compound  system  method  remark  result
hydrogen on oxygen's site in a stack of monoclinic HfO2(001) sandwiched between TaN(001) electrodes  2.3 Å from the electrode's outer plane at interface 1, at a site bonded to 2 Hf + 1 Ta, 7.5×10¹³ per cm²  LAK  one site in one model; the defect moves or rebonds away from this site; includes a wider rearrangement of the stack; not checked against measurements  defect formation energy at the electrode Fermi level, referenced to H2 and O2 molecules 5.12 eV
H2 adsorbed on the (110) facet of Al3Ti with Al as the terminating layer  -  RPBE//rev-vdW-DF2  the same calculation in rev-vdW-DF2 missed its lab check  energy of adsorption (negative = exothermic) 0.01 eV